DFT results

[r2SCAN meta-GGA] Ca₂ZrO₄(010) surface in Pbam, No. 55: surface energy = 1.27 J/m²
[HSE06 hybrid DFT] ordered Ta₀.₅Nb₀.₅ON in C2/m, No. 12: calculated least direct gap = 3.14 eV
[r2SCAN+rVV10] 4Hc-tantalum diselenide: formation energy = -0.94 eV per atom
[r2SCAN meta-GGA] V3Ga2C in P4132, interstitial S: change of the cell's net moment with one S atom added = 0.00 μB
[derived from HSE06, and from the study of self-trapping (r2SCAN, with the carrier's self-interaction removed), with any spin-orbit correction] GaAl₂N₃ in Cm, No. 8: calculated band gap, with any spin-orbit shift, less the depth of the self-trapped hole's level = 4.00 eV
[r2SCAN meta-GGA] V₄₇WN₂₄ in Cm, No. 8: shear modulus = 152 GPa, Young's modulus = 388 GPa
[DFT-LDA] ZrMoN in P4/nmm: net magnetic moment = 0.00 μB per atom
[r2SCAN meta-GGA] ordered Ga₀.₁₂₅Al₀.₈₇₅N(021) surface in Cm, No. 8: surface energy = 2.36 J/m²
[r2SCAN meta-GGA] MnCdSb in P4/nmm, No. 129: largest atomic moment = 3.97 μB, magnetisation = 0.00 T, size of the spin polarisation at Fermi level = 0.00 %, lead of parallel spins over the best other order = -44 meV per magnetic atom
[RPBE] LiSb₂Te₄(0001) surface in R3̄m, No. 166: adsorption energy of O by RPBE = 2.03 eV
[r2SCAN+rVV10] O3-NaScO₂: net magnetic moment = 0.00 μB per atom
[r2SCAN meta-GGA] Li₄MgSi in P6/mmm, No. 191: volume = 16.0 Å³ per atom
[r2SCAN meta-GGA] Pd₂ZrSn in Fm3̄m, No. 225: volume = 17.9 Å³ per atom
[TASK] sodium trititanate in P2₁/m, No. 11: calculated excess of the least direct gap over the band gap in TASK = 0.00 eV
[r2SCAN meta-GGA] TiIr₄ in C2/m, No. 12, nonmagnetic calculation: volume = 14.4 Å³ per atom
[r2SCAN0] Sr₂₄Hf₅WO₃₆ in P3̄, No. 147: formation energy = -3.14 eV per atom